Simulation summary

hybrid DFT (HSE06) gives molybdenum replacing silicon in 4H-SiC (on the 2a site with 4 C neighbours at a mean 1.88 Å) a distance from the Mo atom to its nearest neighbour, C (charge -1) of 2.05 Å and a displacement of the Mo atom from the lattice site (charge -1) of 0.09 Å.